bare Cu(111), O atom (in C11H10Co2O5; bonded to C; O-C 1.16 Å; one of 4 alike) of the adsorbed product of the step CCTBA → CO* + C11H10Co2O5* (CCTBA dissociates at its Co-C bond), coverage 1.14 per nm² by r2SCAN ΔSCF on r2SCAN+rVV10 geometries (remark: not checked against measurements; the product may have lower forms) => ΔE_B(O 1s) + Φ(adsorbate-free surface), relative to gaseous Co2(CO)6(HC≡CtBu), O bonded to C -2.80 eV, initial-state part of the O 1s shift (relative to O bonded to C in gaseous CCTBA, after adding the adsorbate-free surface's work function) -0.37 eV, final-state (screening) part of the O 1s shift (relative to O bonded to C in gaseous CCTBA, after adding the adsorbate-free surface's work function) -2.43 eV
hydroxyl-covered hexagonal La2O3(0001) bearing 10.0 OH groups per square nanometer, surface O atom (bonded to H and 3 La, and to Al of the adsorbate; 0.1 Å above the adsorbate-free surface's top heavy atom) beside the adsorbed product of the step O-H* + O-AlMeCl* → (O)2AlCl* + CH4 (earlier: AlMe2Cl monomer binds at O-H and loses Me as CH4), areal coverage of 0.83 per square nanometer by HSE06 ΔSCF on r2SCAN+rVV10 geometries (remark: its lab check passed, but had no case like this; one of several forms of this termination; the surface is metastable, as it has a lower form; the substrate's O line converged slowly; the product may have lower forms; a little less sure, as it converged slowly) => O 1s CLS relative to the substrate component 3.44 eV
HfO2/SiO2/(001) Si heterostructure, O atom (bonded to 3 Hf at 2.04 to 2.16 Å; 2.2 Å from the defect's centre; 4.5 Å into the amorphous HfO2 from the SiO2/HfO2 interface nearest the channel's lower face) at an O vacancy (charge 0; 4.5 Å into the amorphous HfO2 from the SiO2/HfO2 interface nearest the channel's upper face) in a stack by HSE06 ΔSCF (remark: atoms' shifts narrowly missed their lab check; one small model of the interface; includes this model's interface dipole) => E_B(O 1s) − mean E_B(O 1s, interior of defect-free a-SiO2 on the upper channel face) -1.91 eV
amorphous 1:3:2 indium-gallium-zinc oxide, hydroxyl's O at an O vacancy holding two H (charge +2) by HSE06 ΔSCF on r2SCAN geometries (remark: a learned potential made the glass; without the cell's charged background, about 0.2 eV higher per unit of positive charge; some sites include a lasting rearrangement of the glass) => mean O 1s core-level binding-energy shift over 8 sites (relative to the O mean in the defect-free film) 1.56 eV, O 1s core-level shift (CLS) from the mean O 1s BE of the defect-free film, minimum across 8 sites 0.76 eV, highest of 8 site-resolved oxygen 1s binding-energy shifts, with the oxygen mean in the defect-free film taken as zero 2.38 eV
bare m-HfO2(-111) surface, O atom (bonded to O and 2 Hf of the surface) of adsorbed atomic O, areal coverage of 0.76 per square nanometer by PBEsol ΔSCF on r2SCAN+rVV10 geometries (remark: not checked against measurements; less sure, as electrons probably drifted into a level that the hole pulls down) => oxygen 1s core-electron binding energy shift (ΔCEBE) from O bonded to 2 H in gaseous H2O -2.07 eV
HfO2/SiO2 on s-Si0.75Ge0.25(001) (pseudomorphic to Si), O atom (bonded to 2 Si at 1.62 to 1.64 Å with an angle of 132°; 4.2 Å from the defect's centre; 0.9 Å into the amorphous SiO2 from the Si0.75Ge0.25/SiO2 interface at the channel's upper face) at a Si vacancy with added 2 H (charge 0; 2.5 Å into the Si0.75Ge0.25 from the Si0.75Ge0.25/SiO2 interface at the channel's upper face) in a stack by PBEsol ΔSCF on HSE06 geometries (remark: atoms' shifts narrowly missed their lab check; one small model of the interface; the alloy is an ordered stand-in) => E_B(O 1s) − mean E_B(O 1s, interior of defect-free a-SiO2 on the upper channel face) -0.62 eV, O 1s shift, initial-state part, relative to the mean line inside the defect-free amorphous SiO2 on the upper face of the channel -0.13 eV, final-state contribution to the O 1s core-level shift, referenced to the mean line in the defect-free amorphous SiO2 on the channel's upper face -0.49 eV
amorphous 1:4:1 indium-gallium-zinc oxide, O atom (of a hydroxyl; neighbours Ga at 1.93 Å (which has 4 O), Ga at 1.98 Å (5 O); H at 1.003 Å; 1.0 Å from the defect) at interstitial H (charge +1; as a hydroxyl; nearest metals Ga at 2.3 Å, Ga at 2.4 Å, Ga at 2.7 Å, Ga at 3.0 Å and Ga at 3.0 Å) by HSE06 ΔSCF on r2SCAN geometries (remark: a learned potential made the glass; without the cell's charged background, about 0.2 eV higher per unit of positive charge) => XPS chemical shift ΔE_b of the O 1s level relative to its mean in the defect-free film 1.28 eV
a-HfO2 on a-InGa3Zn2O8, O atom (bonded to 4 Hf at 2.05 to 2.80 Å; 3.6 Å from the defect's centre; 3.4 Å into the amorphous HfO2 from the interface) at an O vacancy with added 2 F (charge 0; 0.2 Å into the amorphous HfO2 from the interface) in a stack by r2SCAN ΔSCF on HSE06 geometries (remark: atoms' shifts narrowly missed their lab check; one small model of the interface; includes a wider rearrangement of the stack; a lower structure may be missing) => O 1s core-level shift (CLS) referenced to the same atom in the defect-free cell -0.47 eV